Relaxed structures from a DFT study of CH3C(O)CHCCH2 adsorbed on Si-terminated PtSi(011) (axes b < a < c) precovered with 15.8 Si per nm²

They can include metastable forms and reference structures, such as a clean host or a free molecule. Learned potentials proposed many of the starting structures, and made any amorphous part.

A slab (C5H6OPt48Si73), relaxed in rev-vdW-DF2 with the first 48 atoms held:
133
Lattice="13.2958 0 0 -5.9615 11.8844 0 0 0 30" pbc="T T F"
Si 6.135 1.099 6
Si 12.101 1.52 6
Si 1.321 4.07 6
Si 7.286 4.491 6
Si -3.494 7.041 6
Si 2.472 7.462 6
Si 4.988 10.012 6
Si -2.342 10.433 6
Pt 3.877 0.831 6.859
Pt 8.06 2.352 6.859
Pt -0.938 3.802 6.859
Pt 3.245 5.323 6.859
Pt 7.544 6.773 6.859
Pt -1.569 8.294 6.859
Pt 2.729 9.744 6.859
Pt 6.912 11.265 6.859
Pt 10.164 0.376 7.21
Pt 1.167 1.826 7.21
Pt 5.35 3.347 7.21
Pt 9.648 4.797 7.21
Pt 0.535 6.318 7.21
Pt 4.834 7.768 7.21
Pt -4.279 9.289 7.21
Pt 0.019 10.739 7.21
Si 7.906 0.108 8.069
Si 10.422 2.658 8.069
Si 3.091 3.079 8.069
Si 5.607 5.629 8.069
Si -1.723 6.051 8.069
Si 0.793 8.601 8.069
Si 6.758 9.022 8.069
Si -4.021 11.572 8.069
Si 4.608 0.151 9.099
Si 7.124 2.701 9.099
Si -0.206 3.122 9.099
Si 2.31 5.672 9.099
Si 8.275 6.093 9.099
Si -2.505 8.643 9.099
Si 3.461 9.065 9.099
Si 5.977 11.615 9.099
Pt 0.567 0.984 9.958
Pt 4.866 2.433 9.958
Pt 9.049 3.955 9.958
Pt 0.051 5.405 9.958
Pt 4.234 6.926 9.958
Pt 8.533 8.376 9.958
Pt -0.58 9.897 9.958
Pt 3.719 11.347 9.958
Pt 6.947 0.437 10.281
Pt 11.16 1.958 10.263
Pt 2.122 3.405 10.252
Pt 6.35 4.922 10.309
Pt -2.698 6.365 10.288
Pt 1.512 7.896 10.313
Pt -3.313 10.882 10.323
Pt 5.829 9.36 10.381
Si 2.927 1.285 11.143
Si 8.898 1.693 11.075
Si -1.911 4.251 11.124
Si 4.081 4.648 11.06
Si -0.759 7.641 11.111
Si 1.764 10.196 11.108
Si 6.568 7.205 11.193
Si 7.73 10.629 11.254
Si -0.394 1.25 12.191
Si 5.593 1.775 12.249
Si 0.753 4.704 12.196
Si 9.223 7.625 12.223
Si -1.578 10.255 12.197
Si 4.441 10.521 12.204
Si 8.04 4.298 12.273
Si 3.314 7.164 12.256
Pt 10.62 0.916 12.911
Pt 1.559 2.529 12.934
Pt 10.043 5.528 13.131
Pt 0.967 6.944 13.095
Pt -3.908 9.9 13.067
Pt 0.41 11.514 13.062
Pt 5.204 8.437 13.228
Pt 8.019 2.01 13.27
Pt -1.161 3.462 13.313
Pt 3.133 4.915 13.251
Pt -1.739 8.033 13.285
Pt 2.487 9.359 13.262
Pt 3.6 0.5 13.379
Pt 7.28 6.424 13.457
Pt 5.932 3.805 13.637
Pt 6.764 10.998 13.651
Si 0.196 9.291 14.128
Si 2.719 11.673 14.141
Si 9.898 3.262 14.228
Si -0.988 5.822 14.189
Si 3.822 2.778 14.292
Si 5.028 6.014 14.308
Si 7.552 8.729 14.252
Si 1.292 0.537 14.375
Si 0.702 3.13 15.216
Si 5.497 0.177 15.328
Si 11.207 0.241 15.337
Si -3.456 9.539 15.526
Si 1.02 6.689 15.638
Si 4.376 8.55 15.592
Si 6.257 2.497 15.714
Si 2.489 4.913 15.699
Si 10.037 5.549 15.68
Si 11.863 2.443 15.775
Si 8.472 1.911 15.934
Si 7.83 6.379 15.863
Si -1.504 8.364 15.878
Si 2.043 8.893 15.862
Si -2.779 11.758 15.91
Si 6.168 10.036 16.092
Si 3.182 11.582 16.457
Si 3.121 2.824 16.581
Si 4.304 6.391 16.56
Si 0.091 10.045 16.586
Si -1.1 6.175 16.722
Si 8.015 8.633 16.716
Si 1.372 1.198 16.843
Si 10.014 3.467 16.813
Si 6.227 5.285 17.256
C 5.887 3.373 17.386
C 4.477 2.964 17.907
H 4.569 1.968 18.378
C 6.889 3.091 18.48
H 4.124 3.649 18.701
H 7.158 2.066 18.751
O 6.889 5.403 18.83
C 7.322 4.145 19.209
H 9.147 4.719 20.15
C 8.239 4.137 20.377
H 8.53 3.112 20.637
H 7.758 4.61 21.246

A slab (C5H6OPt48Si73), relaxed in rev-vdW-DF2 with the first 48 atoms held:
133
Lattice="13.2958 0 0 -5.9615 11.8844 0 0 0 30" pbc="T T F"
Si 6.135 1.099 6
Si 12.101 1.52 6
Si 1.321 4.07 6
Si 7.286 4.491 6
Si -3.494 7.041 6
Si 2.472 7.462 6
Si 4.988 10.012 6
Si -2.342 10.433 6
Pt 3.877 0.831 6.859
Pt 8.06 2.352 6.859
Pt -0.938 3.802 6.859
Pt 3.245 5.323 6.859
Pt 7.544 6.773 6.859
Pt -1.569 8.294 6.859
Pt 2.729 9.744 6.859
Pt 6.912 11.265 6.859
Pt 10.164 0.376 7.21
Pt 1.167 1.826 7.21
Pt 5.35 3.347 7.21
Pt 9.648 4.797 7.21
Pt 0.535 6.318 7.21
Pt 4.834 7.768 7.21
Pt -4.279 9.289 7.21
Pt 0.019 10.739 7.21
Si 7.906 0.108 8.069
Si 10.422 2.658 8.069
Si 3.091 3.079 8.069
Si 5.607 5.629 8.069
Si -1.723 6.051 8.069
Si 0.793 8.601 8.069
Si 6.758 9.022 8.069
Si -4.021 11.572 8.069
Si 4.608 0.151 9.099
Si 7.124 2.701 9.099
Si -0.206 3.122 9.099
Si 2.31 5.672 9.099
Si 8.275 6.093 9.099
Si -2.505 8.643 9.099
Si 3.461 9.065 9.099
Si 5.977 11.615 9.099
Pt 0.567 0.984 9.958
Pt 4.866 2.433 9.958
Pt 9.049 3.955 9.958
Pt 0.051 5.405 9.958
Pt 4.234 6.926 9.958
Pt 8.533 8.376 9.958
Pt -0.58 9.897 9.958
Pt 3.719 11.347 9.958
Pt 6.951 0.438 10.323
Pt 11.148 1.952 10.282
Pt 2.107 3.391 10.277
Pt 6.351 4.929 10.312
Pt -2.701 6.366 10.276
Pt 1.541 7.883 10.295
Pt -3.321 10.867 10.294
Pt 5.828 9.37 10.379
Si 4.076 4.644 11.048
Si -0.725 7.616 10.985
Si 2.904 1.278 11.113
Si 8.891 1.696 11.139
Si -1.926 4.246 11.115
Si 1.765 10.192 11.126
Si 6.579 7.215 11.169
Si 7.732 10.644 11.251
Si -0.366 1.284 12.226
Si 0.759 4.683 12.207
Si 3.309 7.232 12.222
Si 9.206 7.642 12.193
Si -1.542 10.248 12.193
Si 4.423 10.573 12.235
Si 5.627 1.796 12.263
Si 8.057 4.303 12.263
Pt 10.629 0.955 13.02
Pt -1.766 7.902 13.047
Pt -3.841 9.927 13.046
Pt 1.567 2.598 13.082
Pt 10.036 5.501 13.13
Pt 1.006 6.934 13.088
Pt 5.222 8.479 13.176
Pt 0.382 11.51 13.196
Pt 3.623 0.53 13.271
Pt -1.163 3.462 13.297
Pt 3.174 4.982 13.251
Pt 2.43 9.377 13.346
Pt 8.031 2.044 13.387
Pt 7.338 6.493 13.421
Pt 5.969 3.871 13.638
Pt 6.789 11.007 13.652
Si 0.118 9.144 14.024
Si -0.935 5.798 14.136
Si 2.676 11.651 14.095
Si 3.815 2.81 14.187
Si 9.918 3.298 14.239
Si 4.98 6.197 14.245
Si 7.657 8.79 14.256
Si 1.362 0.503 14.381
Si 5.552 0.287 15.408
Si 11.466 0.355 15.423
Si -3.243 9.603 15.464
Si 1.125 2.867 15.629
Si 1.161 6.61 15.618
Si 4.6 8.436 15.616
Si -1.207 2.606 15.696
Si 10.349 5.695 15.727
Si 6.101 2.636 15.829
Si 2.746 4.91 15.768
Si 8.22 6.684 15.808
Si 2.277 8.701 15.83
Si 6.503 5.09 15.939
Si -2.742 11.836 15.862
Si -1.134 8.711 16.02
Si 8.413 2.216 16.053
Si 6.28 10.061 16.093
Si 9.301 0.061 16.269
Si 3.801 2.915 16.602
Si 4.613 6.32 16.684
Si 10.213 3.597 16.801
Si -0.915 6.474 16.804
Si 8.228 8.833 16.785
Si 0.062 10.488 17.011
Si 2.112 1.436 17.343
C 1.799 9.774 17.342
C 2.888 10.812 17.716
H 3.801 10.296 18.068
C 1.377 9.019 18.587
H 2.538 11.438 18.558
O -0.345 10.61 18.675
H 1.955 8.186 18.994
C 0.32 9.543 19.259
H -1.303 8.774 20.409
C -0.258 9.093 20.552
H 0.319 8.258 20.968
H -0.268 9.923 21.276

A slab (C5H6OPt48Si73), relaxed in rev-vdW-DF2 with the first 48 atoms held:
133
Lattice="13.2958 0 0 -5.9615 11.8844 0 0 0 30" pbc="T T F"
Si 6.135 1.099 6
Si 12.101 1.52 6
Si 1.321 4.07 6
Si 7.286 4.491 6
Si -3.494 7.041 6
Si 2.472 7.462 6
Si 4.988 10.012 6
Si -2.342 10.433 6
Pt 3.877 0.831 6.859
Pt 8.06 2.352 6.859
Pt -0.938 3.802 6.859
Pt 3.245 5.323 6.859
Pt 7.544 6.773 6.859
Pt -1.569 8.294 6.859
Pt 2.729 9.744 6.859
Pt 6.912 11.265 6.859
Pt 10.164 0.376 7.21
Pt 1.167 1.826 7.21
Pt 5.35 3.347 7.21
Pt 9.648 4.797 7.21
Pt 0.535 6.318 7.21
Pt 4.834 7.768 7.21
Pt -4.279 9.289 7.21
Pt 0.019 10.739 7.21
Si 7.906 0.108 8.069
Si 10.422 2.658 8.069
Si 3.091 3.079 8.069
Si 5.607 5.629 8.069
Si -1.723 6.051 8.069
Si 0.793 8.601 8.069
Si 6.758 9.022 8.069
Si -4.021 11.572 8.069
Si 4.608 0.151 9.099
Si 7.124 2.701 9.099
Si -0.206 3.122 9.099
Si 2.31 5.672 9.099
Si 8.275 6.093 9.099
Si -2.505 8.643 9.099
Si 3.461 9.065 9.099
Si 5.977 11.615 9.099
Pt 0.567 0.984 9.958
Pt 4.866 2.433 9.958
Pt 9.049 3.955 9.958
Pt 0.051 5.405 9.958
Pt 4.234 6.926 9.958
Pt 8.533 8.376 9.958
Pt -0.58 9.897 9.958
Pt 3.719 11.347 9.958
Pt 6.956 0.442 10.306
Pt 11.174 1.952 10.27
Pt 2.107 3.405 10.298
Pt 6.342 4.892 10.297
Pt -2.685 6.379 10.31
Pt 1.506 7.887 10.286
Pt 5.817 9.377 10.321
Pt -3.32 10.872 10.297
Si 2.885 1.286 11.108
Si 8.912 1.685 11.071
Si -1.918 4.254 11.116
Si 4.092 4.638 11.059
Si 6.556 7.212 11.103
Si 1.784 10.172 11.095
Si -0.723 7.618 11.152
Si 7.714 10.621 11.247
Si -0.38 1.297 12.232
Si 5.529 1.703 12.227
Si 9.251 7.586 12.198
Si -1.589 10.157 12.188
Si 4.554 10.436 12.215
Si 8.071 4.257 12.269
Si 0.678 4.742 12.268
Si 3.355 7.308 12.263
Pt 10.592 0.929 12.901
Pt -3.905 9.864 12.992
Pt 0.337 11.366 12.996
Pt 7.883 1.917 13.249
Pt 1.46 2.642 13.181
Pt 3.113 5 13.201
Pt 10.029 5.487 13.179
Pt 0.984 7.005 13.175
Pt 3.589 0.501 13.263
Pt -1.273 3.443 13.305
Pt 5.862 3.899 13.278
Pt 7.294 6.493 13.295
Pt -1.751 7.958 13.333
Pt 2.514 9.481 13.286
Pt 6.73 11 13.602
Pt 5.089 8.462 13.834
Si 3.719 2.813 14.146
Si 2.805 11.718 14.131
Si 9.75 3.195 14.21
Si 7.575 8.729 14.239
Si 0.236 9.178 14.233
Si 1.33 0.432 14.34
Si -0.985 5.769 14.278
Si 5.042 6.033 14.297
Si 2.289 6.295 15.141
Si 11.161 0.244 15.338
Si -0.412 11.637 15.379
Si -3.368 9.396 15.468
Si 7.283 1.377 15.689
Si 11.808 2.499 15.723
Si 0.884 2.651 15.709
Si -2.743 11.62 15.734
Si 5.949 3.322 15.751
Si 9.918 5.419 15.767
Si 7.888 6.583 15.802
Si -1.524 8.022 15.913
Si 3.796 8.05 15.876
Si 5.907 9.802 15.871
Si 2.271 9.758 15.971
Si 3.743 2.846 16.532
Si 5.906 5.54 16.46
Si 9.041 0.027 16.617
Si 9.678 3.197 16.608
Si 2.055 4.53 16.651
Si -1.189 5.815 16.66
Si 7.986 8.787 16.69
Si 0.034 9.679 16.663
Si 2.186 1.21 17.253
Si 4.39 6.767 17.793
C 1.893 5.144 18.464
H 0.955 5.733 18.523
C 3.066 5.994 18.834
H 1.768 4.303 19.169
O 5.131 7.54 19.158
C 3.384 6.367 20.145
C 4.498 7.202 20.289
H 2.809 6.05 21.019
C 5.058 7.755 21.545
H 5.051 8.857 21.515
H 6.11 7.448 21.662
H 4.485 7.417 22.416

A slab (C5H6OPt48Si73), relaxed in rev-vdW-DF2 with the first 48 atoms held:
133
Lattice="13.2958 0 0 -5.9615 11.8844 0 0 0 30" pbc="T T F"
Si 6.135 1.099 6
Si 12.101 1.52 6
Si 1.321 4.07 6
Si 7.286 4.491 6
Si -3.494 7.041 6
Si 2.472 7.462 6
Si 4.988 10.012 6
Si -2.342 10.433 6
Pt 3.877 0.831 6.859
Pt 8.06 2.352 6.859
Pt -0.938 3.802 6.859
Pt 3.245 5.323 6.859
Pt 7.544 6.773 6.859
Pt -1.569 8.294 6.859
Pt 2.729 9.744 6.859
Pt 6.912 11.265 6.859
Pt 10.164 0.376 7.21
Pt 1.167 1.826 7.21
Pt 5.35 3.347 7.21
Pt 9.648 4.797 7.21
Pt 0.535 6.318 7.21
Pt 4.834 7.768 7.21
Pt -4.279 9.289 7.21
Pt 0.019 10.739 7.21
Si 7.906 0.108 8.069
Si 10.422 2.658 8.069
Si 3.091 3.079 8.069
Si 5.607 5.629 8.069
Si -1.723 6.051 8.069
Si 0.793 8.601 8.069
Si 6.758 9.022 8.069
Si -4.021 11.572 8.069
Si 4.608 0.151 9.099
Si 7.124 2.701 9.099
Si -0.206 3.122 9.099
Si 2.31 5.672 9.099
Si 8.275 6.093 9.099
Si -2.505 8.643 9.099
Si 3.461 9.065 9.099
Si 5.977 11.615 9.099
Pt 0.567 0.984 9.958
Pt 4.866 2.433 9.958
Pt 9.049 3.955 9.958
Pt 0.051 5.405 9.958
Pt 4.234 6.926 9.958
Pt 8.533 8.376 9.958
Pt -0.58 9.897 9.958
Pt 3.719 11.347 9.958
Pt 2.123 3.409 10.244
Pt 6.947 0.435 10.273
Pt 11.167 1.956 10.264
Pt 6.365 4.934 10.291
Pt -2.706 6.365 10.288
Pt 1.509 7.887 10.316
Pt -3.313 10.879 10.322
Pt 5.828 9.367 10.359
Si 8.901 1.688 11.02
Si 2.915 1.282 11.149
Si -1.926 4.256 11.144
Si 4.103 4.63 11.07
Si -0.761 7.637 11.105
Si 1.753 10.19 11.113
Si 6.567 7.206 11.184
Si 7.734 10.623 11.246
Si -0.412 1.255 12.194
Si 0.719 4.721 12.207
Si 3.282 7.173 12.225
Si 9.227 7.596 12.225
Si -1.589 10.245 12.198
Si 4.434 10.544 12.212
Si 5.536 1.876 12.326
Si 7.949 4.311 12.275
Pt 10.58 0.955 12.935
Pt 1.535 2.548 12.928
Pt 7.896 2.003 13.13
Pt 0.978 6.962 13.134
Pt 5.213 8.422 13.137
Pt -3.9 9.871 13.06
Pt 0.341 11.517 13.061
Pt 3.115 4.929 13.242
Pt 10.032 5.498 13.157
Pt -1.204 3.443 13.344
Pt -1.735 8.003 13.281
Pt 2.504 9.387 13.278
Pt 3.575 0.508 13.404
Pt 7.271 6.411 13.453
Pt 6.764 10.981 13.621
Si 9.775 3.172 14.136
Si 0.213 9.271 14.137
Si 2.639 11.725 14.07
Si 3.906 2.833 14.239
Si -0.997 5.805 14.216
Pt 6.136 3.799 14.269
Si 4.968 6.045 14.277
Si 7.568 8.716 14.255
Si 1.278 0.544 14.366
Si 0.721 3.14 15.203
Si 11.263 0.192 15.307
Si 5.455 0.077 15.362
Si 4.427 8.446 15.503
Si -3.455 9.51 15.524
Si 2.485 4.938 15.679
Si 10.028 5.535 15.7
Si 1.052 6.761 15.67
Si 11.897 2.394 15.758
Si 7.842 6.39 15.902
Si -1.518 8.304 15.857
Si 2.156 9.065 15.908
Si -2.823 11.741 15.915
Si 6.426 2.188 16.015
Si 6.176 9.972 16.075
Si 3.248 11.377 16.303
Si 6.085 4.879 16.428
Si 3.119 2.804 16.513
Si 9.935 3.337 16.534
Si 4.284 6.386 16.65
Si 0.052 9.97 16.583
Si -1.083 6.139 16.72
Si 1.34 1.202 16.829
Si 8.026 8.627 16.751
Si 8.444 1.582 16.998
C 5.841 3.288 17.535
C 4.377 2.979 17.937
H 4.378 2.03 18.504
H 3.988 3.756 18.625
O 8.103 1.535 18.654
C 6.659 3.444 18.782
C 7.631 2.658 19.29
H 6.354 4.285 19.417
H 9.386 3.052 20.45
C 8.306 2.89 20.602
H 7.885 3.758 21.123
H 8.202 1.999 21.239

A slab (C5H6OPt48Si73), relaxed in rev-vdW-DF2 with the first 48 atoms held:
133
Lattice="13.2958 0 0 -5.9615 11.8844 0 0 0 30" pbc="T T F"
Si 6.135 1.099 6
Si 12.101 1.52 6
Si 1.321 4.07 6
Si 7.286 4.491 6
Si -3.494 7.041 6
Si 2.472 7.462 6
Si 4.988 10.012 6
Si -2.342 10.433 6
Pt 3.877 0.831 6.859
Pt 8.06 2.352 6.859
Pt -0.938 3.802 6.859
Pt 3.245 5.323 6.859
Pt 7.544 6.773 6.859
Pt -1.569 8.294 6.859
Pt 2.729 9.744 6.859
Pt 6.912 11.265 6.859
Pt 10.164 0.376 7.21
Pt 1.167 1.826 7.21
Pt 5.35 3.347 7.21
Pt 9.648 4.797 7.21
Pt 0.535 6.318 7.21
Pt 4.834 7.768 7.21
Pt -4.279 9.289 7.21
Pt 0.019 10.739 7.21
Si 7.906 0.108 8.069
Si 10.422 2.658 8.069
Si 3.091 3.079 8.069
Si 5.607 5.629 8.069
Si -1.723 6.051 8.069
Si 0.793 8.601 8.069
Si 6.758 9.022 8.069
Si -4.021 11.572 8.069
Si 4.608 0.151 9.099
Si 7.124 2.701 9.099
Si -0.206 3.122 9.099
Si 2.31 5.672 9.099
Si 8.275 6.093 9.099
Si -2.505 8.643 9.099
Si 3.461 9.065 9.099
Si 5.977 11.615 9.099
Pt 0.567 0.984 9.958
Pt 4.866 2.433 9.958
Pt 9.049 3.955 9.958
Pt 0.051 5.405 9.958
Pt 4.234 6.926 9.958
Pt 8.533 8.376 9.958
Pt -0.58 9.897 9.958
Pt 3.719 11.347 9.958
Pt -3.296 10.867 10.245
Pt 6.964 0.463 10.338
Pt 11.154 1.956 10.281
Pt 2.132 3.435 10.332
Pt 6.317 4.911 10.288
Pt -2.674 6.368 10.33
Pt 1.526 7.887 10.299
Pt 5.8 9.368 10.32
Si 2.902 1.293 11.055
Si -1.907 4.241 11.131
Si 6.555 7.215 11.073
Si -0.721 7.611 11.145
Si 1.75 10.198 11.089
Si 8.897 1.702 11.199
Si 4.074 4.667 11.214
Si 7.743 10.603 11.17
Si 5.596 1.678 12.229
Si 3.275 7.184 12.249
Si 9.288 7.612 12.157
Si -1.466 10.232 12.201
Si 4.409 10.54 12.21
Si -0.34 1.292 12.258
Si 8.14 4.221 12.252
Si 0.711 4.656 12.257
Pt -3.874 9.902 12.94
Pt 10.609 0.945 12.957
Pt 5.84 3.962 13.075
Pt 0.873 6.889 13.11
Pt 5.223 8.448 13.138
Pt 3.632 0.445 13.179
Pt 1.578 2.63 13.196
Pt 7.331 6.429 13.202
Pt 2.449 9.294 13.219
Pt 0.479 11.458 13.189
Pt -1.223 3.431 13.337
Pt 10.017 5.541 13.268
Pt -1.735 8.078 13.336
Pt 7.949 2.02 13.505
Pt 3.102 5.077 13.484
Pt 6.775 10.892 13.498
Si 3.854 2.757 14.055
Si 7.591 8.664 14.059
Si 1.401 0.271 14.168
Si -1.057 5.791 14.218
Si 2.812 11.61 14.172
Si 9.87 3.246 14.305
Si 5.168 6.134 14.272
Si 0.241 9.207 14.267
Si 11.447 0.14 15.302
Si -2.67 9.389 15.3
Si 8.957 6.295 15.434
Si 6.568 3.215 15.456
Si 1.637 6.249 15.532
Si 2.486 8.517 15.648
Si -2.151 11.688 15.632
Si 1.239 2.047 15.699
Si -1.107 2.354 15.65
Si 4.877 8.478 15.685
Si 0.213 11.644 15.71
Si 7.983 1.383 16.124
Si 3.48 4.965 16.122
Si 6.736 9.918 16.097
Si 4.337 2.767 16.311
Si 8.789 8.527 16.414
Si 3.477 11.301 16.436
Si -0.645 5.955 16.511
Si 7.266 5.129 16.627
Si 10.116 2.953 16.668
Si 5.256 6.386 16.688
Si 0.604 9.52 16.668
Si -1.352 8.175 16.852
Si 10.42 5.257 17.126
Si 2.862 1.215 17.328
O -2.296 8.097 18.253
C -3.694 8.319 18.346
C 7.968 4.845 18.431
C 9.123 5.816 18.41
H 8.252 3.795 18.596
H -3.523 10.453 18.696
C 8.868 7.104 18.765
H 7.198 5.13 19.167
H 7.902 7.322 19.245
C -3.977 9.565 19.161
H 8.237 9.742 19.253
H -3.55 9.446 20.17

A slab (Pt48Si73), relaxed in rev-vdW-DF2 with the first 48 atoms held:
121
Lattice="13.2958 0 0 -5.9615 11.8844 0 0 0 30" pbc="T T F"
Si 6.135 1.099 6
Si 12.101 1.52 6
Si 1.321 4.07 6
Si 7.286 4.491 6
Si -3.494 7.041 6
Si 2.472 7.462 6
Si 4.988 10.012 6
Si -2.342 10.433 6
Pt 3.877 0.831 6.859
Pt 8.06 2.352 6.859
Pt -0.938 3.802 6.859
Pt 3.245 5.323 6.859
Pt 7.544 6.773 6.859
Pt -1.569 8.294 6.859
Pt 2.729 9.744 6.859
Pt 6.912 11.265 6.859
Pt 10.164 0.376 7.21
Pt 1.167 1.826 7.21
Pt 5.35 3.347 7.21
Pt 9.648 4.797 7.21
Pt 0.535 6.318 7.21
Pt 4.834 7.768 7.21
Pt -4.279 9.289 7.21
Pt 0.019 10.739 7.21
Si 7.906 0.108 8.069
Si 10.422 2.658 8.069
Si 3.091 3.079 8.069
Si 5.607 5.629 8.069
Si -1.723 6.051 8.069
Si 0.793 8.601 8.069
Si 6.758 9.022 8.069
Si -4.021 11.572 8.069
Si 4.608 0.151 9.099
Si 7.124 2.701 9.099
Si -0.206 3.122 9.099
Si 2.31 5.672 9.099
Si 8.275 6.093 9.099
Si -2.505 8.643 9.099
Si 3.461 9.065 9.099
Si 5.977 11.615 9.099
Pt 0.567 0.984 9.958
Pt 4.866 2.433 9.958
Pt 9.049 3.955 9.958
Pt 0.051 5.405 9.958
Pt 4.234 6.926 9.958
Pt 8.533 8.376 9.958
Pt -0.58 9.897 9.958
Pt 3.719 11.347 9.958
Pt 6.946 0.449 10.295
Pt 11.166 1.95 10.275
Pt 2.117 3.415 10.295
Pt 6.339 4.911 10.322
Pt -2.679 6.384 10.306
Pt 1.517 7.9 10.308
Pt -3.311 10.87 10.28
Pt 5.824 9.362 10.381
Si 2.892 1.289 11.055
Si 8.907 1.69 11.091
Si -1.91 4.25 11.102
Si 4.087 4.654 11.1
Si 1.754 10.202 11.097
Si 6.576 7.209 11.167
Si -0.743 7.64 11.168
Si 7.73 10.623 11.251
Si -0.369 1.234 12.243
Si 5.573 1.743 12.241
Si 0.722 4.644 12.213
Si 9.264 7.598 12.197
Si -1.534 10.208 12.198
Si 4.424 10.511 12.216
Si 8.112 4.29 12.256
Si 3.323 7.187 12.255
Pt 10.603 0.905 12.952
Pt 0.951 6.874 13.03
Pt -3.898 9.855 12.973
Pt 1.549 2.559 13.087
Pt 10.093 5.527 13.133
Pt 0.422 11.507 13.067
Pt 3.571 0.44 13.167
Pt 2.446 9.33 13.234
Pt 7.992 2.018 13.288
Pt -1.2 3.402 13.269
Pt 5.921 3.932 13.307
Pt 3.125 4.95 13.283
Pt 5.208 8.454 13.285
Pt 7.347 6.467 13.381
Pt -1.687 8.046 13.401
Pt 6.761 10.97 13.63
Si 3.857 2.723 14.074
Si 2.697 11.655 14.14
Si 9.87 3.248 14.198
Si -0.961 5.747 14.188
Si 5.083 6.072 14.227
Si 7.618 8.724 14.23
Si 0.187 9.358 14.248
Si 1.378 0.434 14.39
Si 11.17 0.274 15.395
Si 1.268 6.393 15.504
Si -3.273 9.345 15.451
Si -0.112 11.768 15.539
Si 1.084 2.695 15.648
Si -2.508 11.547 15.618
Si 11.981 2.473 15.676
Si 10.034 5.541 15.686
Si 4.489 8.403 15.727
Si 2.147 8.611 15.714
Si 6.254 3.41 15.82
Si 2.82 4.687 15.85
Si 8.096 1.896 15.896
Si 7.827 6.445 15.901
Si -1.401 8.074 16.011
Si 6.194 10.035 16.01
Si 4.029 2.651 16.413
Si 3.051 11.61 16.475
Si 9.95 3.353 16.645
Si -0.894 5.825 16.633
Si 4.687 6.184 16.552
Si 8.102 8.704 16.67
Si 0.275 9.674 16.697
Si 2.3 1.122 17.115
Si 6.626 5.136 17.444
